DFT results

Task: estimate the WC result for rhombohedral K2BaW2O8 [R-3m].
Answer: formation energy from the elements -2.60 eV/atom

Q: What does r²SCAN give for monoclinic Y2Cu3Zn [Cm]?
A: The formation energy from the elements is -0.30 eV/atom.

Q: What does r²SCAN give for tetragonal lithium aluminum disulfide (LiAlS2) [P-4m2]?
A: The formation energy from the elements is -1.47 eV/atom.

Task: estimate the r2SCAN+D3(BJ)-ATM result for hexagonal CaCu2Al [P6_3/mmc].
Answer: formation energy from the elements -0.26 eV/atom

Task: estimate the PBEsol result for trigonal AcCuSO6 [P312].
Answer: formation energy from the elements -1.60 eV/atom

Q: What does optB88-vdW give for monoclinic RbNaZnO2 [C2/c] (remark: doubtful: it includes the strain energy of another functional's geometry)?
A: The formation energy from the elements is -1.59 eV/atom.

Task: estimate the SevenNet-l3i5 (machine-learned potential) result for tetragonal LaPdAs [I4_1md].
Answer: formation energy from the elements -1.26 eV/atom

Task: estimate the revTPSS result for In3GaS4Te2 [Cm] (remark: doubtful: it includes the strain energy of another functional's geometry).
Answer: formation energy from the elements -0.41 eV/atom

Task: estimate the LDA result for half-Heusler TiRhBi.
Answer: formation energy from the elements -0.53 eV/atom

Task: estimate the PET-OMAD-S (machine-learned potential) result for orthorhombic Ti3MoSi2 [Cmmm].
Answer: formation energy from the elements -0.61 eV/atom

Task: estimate the OFR2 result for Sn3TeSeI2 [Cm].
Answer: formation energy from the elements -0.47 eV/atom

Task: estimate the LDA result for tetragonal CaAg2In [P4/mmm].
Answer: formation energy from the elements -0.24 eV/atom

Q: What does r2SCAN-L give for Ta2Al3 [P4/m]?
A: The formation energy from the elements is -0.28 eV/atom.
As measured, Ta2Al3 (phase not stated) has a formation enthalpy of -94.6 kJ/mol (298 K, Knudsen effusion mass spectrometry).

Q: What does PET-OMat-S (machine-learned potential) give for tetragonal CdSnSe2 [P4/mmm]?
A: The formation energy from the elements is -0.45 eV/atom.

Q: What does PBEsol give for monoclinic In6Bi3Te2Se [C2/m]?
A: The formation energy from the elements is -0.15 eV/atom.

Q: What does r²SCAN give for tetragonal ScAgOSe [P4/nmm]?
A: The formation energy from the elements is -1.97 eV/atom.

Q: What does PET-OMAD-S (machine-learned potential) give for rhombohedral InGa4N3As2 [R3m]?
A: The formation energy from the elements is -0.13 eV/atom.

Task: estimate the PET-OMAD-S (machine-learned potential) result for AlSiP [R3m].
Answer: formation energy from the elements -0.33 eV/atom

Task: estimate the r²SCAN result for monoclinic MgCd2Te3 [Cc].
Answer: formation energy from the elements -0.73 eV/atom

Task: estimate the optB86b-vdW result for CaZrIr2 [P4/mmm].
Answer: formation energy from the elements -0.69 eV/atom

Q: What does LDA give for monoclinic TaNbVN3 [Cm] (remark: doubtful: it includes the strain energy of another functional's geometry)?
A: The formation energy from the elements is -1.49 eV/atom.

Task: estimate the WC result for KNa2BiBr6 [R3] (remark: doubtful: it includes the strain energy of another functional's geometry).
Answer: formation energy from the elements -1.39 eV/atom

Q: What does r2SCAN+rVV10 give for orthorhombic CuPbSeTe [Amm2]?
A: The formation energy from the elements is -0.20 eV/atom.

Task: estimate the PBEsol result for Hg2Cd3S5 [R3m].
Answer: formation energy from the elements -0.46 eV/atom

Task: estimate the HSE06 result for TiTa5C3 [R3].
Answer: formation energy from the elements -0.79 eV/atom

Task: estimate the LDA result for rhombohedral SrGaB2S6 [R-3].
Answer: formation energy from the elements -0.78 eV/atom

Task: estimate the r²SCAN result for orthorhombic Lu2Ni2Ga [Immm].
Answer: formation energy from the elements -0.61 eV/atom

Q: What does LDA give for trigonal Zr3Hf2NbN6 [P3m1] (remark: doubtful: it includes the strain energy of another functional's geometry)?
A: The formation energy from the elements is -2.30 eV/atom.

Task: estimate the PET-OMat-S (machine-learned potential) result for trigonal Sr2MgTe3 [P-3m1].
Answer: formation energy from the elements -1.41 eV/atom

Q: What does SevenNet-0 (machine-learned potential) give for SrAl2O4 [Ama2]?
A: The formation energy from the elements is -3.09 eV/atom.
In the lab, SrAl2O4 (P21) shows a formation enthalpy of -2340.5 kJ/mol (298 K).

Q: What does PBEsol give for rhombohedral CdInSbSe [R3m]?
A: The formation energy from the elements is -0.29 eV/atom.

Q: What does r2SCAN+D3(BJ)-ATM give for ScGa5N6 [Cm] (remark: doubtful: it includes the strain energy of another functional's geometry)?
A: The formation energy from the elements is -0.85 eV/atom.